monoclinic C2I2LaY (space group Cm), freestanding sheet, 2-layer by WC → density of states within about 0.2 eV of the Fermi level 0.288 states/eV per atom